Calculated properties

Compound & Symmetry & System & Method & Remark & Formation energy [eV] \\
\hline
CrN2 & P63/mmc & neutral O interstitial, 54-atom cell, N-rich & vdW-DF-cx & doubtful: it includes the strain energy of another functional's geometry & 5.23 \\
MnPdO$_4$ & P2$_1$/c & neutral antisite Mn on the Pd sublattice (MnPd), 36 atoms per supercell, pure elements as reference & DFT-HSE06 & doubtful: it includes the strain energy of another functional's geometry & -4.04 \\